Sb2 Te3, Sb PKA, tetradymite-type host, struck atom bonded to 6 Te, 140-atom supercell, 0 K, lattice from r2SCAN+rVV10, kick about 3° from [000-1], 49° from a neighbour bond, straight-line path 2.3 Å from the Sb atom 4.0 Å ahead, one MD trajectory after a 5.76 eV recoil
functional: r2SCAN molecular dynamics
kinetic energy of the primary knock-on atom at 76.64 fs: 0.97 eV
kinetic energy of the primary knock-on atom at 114.14 fs: 0.23 eV
kinetic energy of the primary knock-on atom at 174.14 fs: 0.07 eV
kinetic energy of the primary knock-on atom at 256.64 fs: 0.03 eV
kinetic energy of the primary knock-on atom at 384.14 fs: 0.01 eV
kinetic energy of the primary knock-on atom at 579.14 fs: 0.07 eV